At the TASK level, triclinic C14H12O8S4 [P-1, triclinic] shows a calculated energy gap of 1.10 eV.